DFT results

According to PBEsol, Mo at the Σ3 (111)[1-10] symmetric tilt grain boundary (coherent twin) in fcc Ir (1.3 solute atoms per nm²) (remark: the same calculation in r2SCAN missed its lab check) has a strongest-binding-site segregation energy, relative to the most stable site in bulk Ir (negative if bound) of -0.08 eV.

According to r2SCAN, O diffusion along the coincidence interface of Ir(111) with TiN(001) (matched at 16:11 surface cells, rotated by 4.3°, TiN strained by 3.6% and 0.3%) (remark: this method missed its lab check; an idealized interface) has an energy change on segregation from the lowest-energy site in bulk Ir (negative if energetically favourable) of -2.58 eV.